Simulation summary

- Ti3BiTe [P21/m]: r²SCAN crystal density 7.34 g/cm³, ΔE vs. competing phases 35 meV per atom, E_coh 4.18 eV/atom, Fermi-level density of states 0.58 per eV per atom